Simulation summary

According to DFT (r2SCAN), ordered Hg0.5Zn0.5Se0.5Te0.5 [P-4m2] (remark: doubtful: the gap is so narrow that the bands may be inverted) has a hole mass (harmonic mean over directions) of 0.077 m_e.
According to DFT (r2SCAN), O6 Sr1 Ta2 [C2/m] (under biaxial strain of +1.5% in the (100) plane) has a hole mass (harmonic mean over directions) of 1.304 m_e, an energy relative to the unstrained cell of 3.762 meV/atom and a mean in-plane stress, positive in tension of 2.920 GPa.
At the mBEEF level, Cd1 K2 O4 Ti1 [I-4] (remark: doubtful) shows a hole mass (harmonic mean over directions) of 6.394 m_e.
At the r2SCAN+D3(BJ) level, ordered GaTe0.5Se0.5 [P-6m2] shows a hole mass (harmonic mean over directions) of 0.221 m_e.
According to r2SCAN+D3(BJ), C2H4N2Te2 [P2_1/c] (remark: doubtful) has a hole mass (harmonic mean over directions) of 1.049 m_e.
According to DFT (r2SCAN), Ge2 O8 Si1 Ti1 [Cmmm] has a hole mass (harmonic mean over directions) of 1.523 m_e.
According to r2SCAN+D3(BJ), fcc Ar (remark: doubtful) has a hole mass (harmonic mean over directions) of 2.754 m_e.
According to hybrid DFT (HSE06), Ag3 F7 Zr1 [R3m] (remark: doubtful) has a hole mass (harmonic mean over directions) of 4.210 m_e.
At the DFT (r2SCAN) level, Ga1 Li1 S2 [I-42d] shows a hole mass (harmonic mean over directions) of 0.628 m_e and a median energy of the optical transitions of 7.067 eV.
According to DFT (PBEsol), Br6 Ca1 Si1 [R-3] has a hole mass (harmonic mean over directions) of 1.528 m_e.
At the OFR2 level, H1 N1 Sr2 [Fd-3m] shows a hole mass (harmonic mean over directions) of 4.185 m_e.
According to DFT (r2SCAN), tetragonal beta-Bi2O3 (+1% equibiaxial strain in (001), other strain components zero) has a hole mass (harmonic mean over directions) of 2.146 m_e, an energy relative to the unstrained cell of 0.551 meV/atom and a mean in-plane stress, positive in tension of 0.836 GPa.
According to DFT (PBEsol), Ga1 N1 O1 Zn1 [Pca2_1] has a hole mass (harmonic mean over directions) of 0.537 m_e.
According to TM, Bi2 Ca1 O6 [P-31m] (+1% equibiaxial strain in (10-10), other strain components zero) has a hole mass (harmonic mean over directions) of 3.809 m_e.
According to DFT (PBEsol), cubic In2Ge2O7 has a hole mass (harmonic mean over directions) of 1.817 m_e.
At the r2SCAN+D3(BJ) level, C10H8ClNO2S [P-1] (remark: doubtful) shows a hole mass (harmonic mean over directions) of 5.370 m_e.
At the DFT (r2SCAN) level, F6 Li2 Pt1 [Fm-3m] (remark: doubtful) shows a hole mass (harmonic mean over directions) of 3.006 m_e.
According to DFT (PBEsol), YCuF6 [R-3m] (remark: doubtful: the gap is so narrow that the bands may be inverted) has a hole mass (harmonic mean over directions) of 1.431 m_e.
According to r2SCAN+rVV10, S2 Zr1 [P6_3mc] (under biaxial strain of -0.5% in the (0001) plane) has a hole mass (harmonic mean over directions) of 0.813 m_e, an energy relative to the unstrained cell of 0.641 meV/atom and a mean in-plane stress, positive in tension of -0.836 GPa.
At the DFT (PBEsol) level, Sr4Zr3O10 [I4/mmm] (+2% uniaxial strain along [100]) shows a hole mass (harmonic mean over directions) of 1.419 m_e, an energy relative to the unstrained cell of 4.508 meV/atom and a uniaxial stress, positive in tension of 5.008 GPa.
According to mTASK, C4H10 [P2_1/c] (3 GPa) (remark: doubtful) has a hole mass (harmonic mean over directions) of 2.117 m_e.
According to DFT (PBEsol), Be1 Cd2 Hg1 Mg2 S6 [Pm] has a hole mass (harmonic mean over directions) of 0.455 m_e.
At the PBEsol+D3 level, C6H18N8O6Se2 [P-1] (remark: doubtful) shows a hole mass (harmonic mean over directions) of 9.257 m_e.
At the SOGGA level, Cu2 S2 Se1 Si1 [Cc] shows a hole mass (harmonic mean over directions) of 0.397 m_e.
According to rSCAN, Br1 Cl2 Cs3 [P-6m2] (-0.8% [0001] uniaxial strain) (remark: doubtful) has a hole mass (harmonic mean over directions) of 4.468 m_e.
According to vdW-DF-cx, F [I4/m] (at 2 GPa) has a hole mass (harmonic mean over directions) of 4.787 m_e.
At the vdW-DF-C09 level, La1 Li1 O6 Ti2 [R3] shows a hole mass (harmonic mean over directions) of 2.901 m_e.
At the r2SCAN+D3(BJ) level, C4H11NO2S [Pmn21] (+1.12% shear strain between [100] and [001]) shows a hole mass (harmonic mean over directions) of 1.479 m_e, an energy relative to the unstrained cell of 0.046 meV/atom and a shear stress of 0.167 GPa.
At the DFT (PBEsol) level, Ba6MoW3O18 [R3] shows a hole mass (harmonic mean over directions) of 4.360 m_e.
According to mTASK, CdI2-type NiO2 (-3% [0001] uniaxial strain) has a hole mass (harmonic mean over directions) of 3.056 m_e.
According to PBEsol+U, Cd2 Mg3 S4 Se2 Zn1 [P1] has a hole mass (harmonic mean over directions) of 0.547 m_e.
According to rVV10, C2H8N2 [P2_1/c] (1 GPa) (remark: doubtful: two programs disagree under rVV10) has a hole mass (harmonic mean over directions) of 1.134 m_e.